Computed values

We ran transition-state theory on rev-vdW-DF2//r2SCAN+rVV10 (no better than guessing on published processes) on the initial uptake of MoO2Cl2 after the inhibitor hexamethyldisilazane (100 Pa; a full layer wherever it stays) on bare molybdenum(110) versus amorphous SiO₂, OH coverage 4.1 nm⁻² (precursor pressure of 10 Pa) (remark: this method missed its lab check on sticking probabilities; first steps on ideal surfaces, not a film's selectivity; one patch of a glass that a learned potential made; the reference surface relaxed to a lower form; the slab has a lower form; this approach missed its lab check on selectivity) and found that its base-10 logarithm of the uptake rate on Mo(110) relative to SiO₂ at 250 °C is 14.7.